At the DFT-PBEsol level, Ta3PtSi4 in Pm shows an atomic volume of 15.1 Å3/atom.

At the HSE06@PBE level, La2 S2 Te1 in I4/mmm, No. 139 (P = 6 GPa) shows a theoretical min. direct gap of 1.690 eV.

According to DFT (r2SCAN), C1 Mo1 N3 Ta1 V2 in P3m1, No. 156 (biaxial ε∥ = -2.4%, (0001) plane) has a DOS(EF) of 0.270 states/eV per atom, an E(ε) − E(0) of 25.87 meV/atom and an average in-plane stress (tensile positive) of -18.63 GPa.

At the PBEsol+SOC level, Al1 C4 Ge1 Ta6 in P-6m2, No. 187 (remark: doubtful: it includes the strain energy of another functional's geometry) shows an enthalpy of formation of -0.61 eV atom⁻¹.

At the DFT-PBE level, Bi1 Ge1 Sb1 Te4 in C2/m, No. 12 (biaxial ε∥ = -1%, (001) plane) shows a lattice constant a of 26.64 Å, a unit-cell parameter b of 4.301 Å, a cell parameter along the c axis of 7.619 Å, a density of 6.988 g/cc, a ⟨dNN⟩ of 2.990 Å and a minimum first-shell coordination distance d_min of Bi of 3.088 Å.

According to SevenNet-0 (machine-learned potential), orthorhombic InS in Pnnm (+3% shear strain between [100] and [001]) (remark: doubtful: it relaxed to a cell whose proportions differ from the given one's by over 8%) has an E(ε) − E(0) of 0.732 meV/atom and a shear stress τ of 0.312 GPa.

At the MACE-MPA-0 (machine-learned potential) level, Al1 Fe1 La2 O6 in P4/mmm, No. 123 shows a polycrystalline shear modulus in the Voigt-Reuss-Hill approximation of 103.1 GPa, a VRH-averaged elastic modulus E of 259.4 GPa, a polycrystalline Poisson's ratio ν (Hill average) of 0.258, a longitudinal sound velocity vl (polycrystalline) of 6.971 km/s, a transverse sound velocity vt of the polycrystalline aggregate of 3.984 km/s and an elastic-constant Debye temperature TD of 581.0 K.

According to DFT (r2SCAN), TlIn3SbBi3 in Amm2 has an atomic volume of 31.0 Å3/atom.

At the r2SCAN+rVV10 level, B1 P1 in P-6m2, No. 187 (remark: doubtful: it includes the strain energy of another functional's geometry) shows an E − EZB of 1461 meV/atom.

At the PBE+D3(BJ) level, Pt1 Se6 Sn2 in P-3m1, No. 164 (uniaxial strain ∥ [11-20]: -2.4%) shows a lattice constant a of 3.812 Å, a cell parameter along the c axis of 16.91 Å, a density of 7.181 g/cc, a ⟨dNN⟩ of 2.646 Å, a minimum first-shell coordination distance d_min of Sn of 2.706 Å and a longest Sn–X distance (X = first-shell neighbor) of 2.732 Å.

At the PET-OMAD-S (machine-learned potential) level, InBN2 in R3m shows an enthalpy of formation of 0.04 eV atom⁻¹.

At the PBE+U level, Cr1 Mn2 O7 S1 in P2_1, No. 4 shows an atomic volume of 14.5 Å3/atom.

According to DFT (r2SCAN), rutile SnO2 (remark: without LO-TO splitting) has a highest-frequency Γ mode without LO–TO splitting of 765 cm⁻¹. Experiment gives it a highest zone-centre phonon of 776 cm⁻¹ (rutile, B2g Raman).

At the DFT-PBEsol level, RhCuAl2 in P4/mmm (+2% biaxial strain in the (001) plane) (remark: without LO-TO splitting) shows a highest-frequency Γ mode without LO–TO splitting of 371 cm⁻¹.

According to PET-MAD-S 1.6 (machine-learned potential), Cd3 S2 Se1 in P2/m, No. 10 (biaxial ε∥ = -2.4%, (001) plane) has an atomic volume of 20.5 Å3/atom.

According to SevenNet-l3i5 (machine-learned potential), Ge1 Ir1 La1 in I4_1md, No. 109 has an elastic tensor component C44 of 13.91 GPa, a polycrystalline Poisson's ratio ν (Hill average) of 0.414, a longitudinal sound velocity vl (polycrystalline) of 3.663 km/s, a transverse sound velocity vt of the polycrystalline aggregate of 1.404 km/s and an elastic-constant Debye temperature TD of 166.3 K.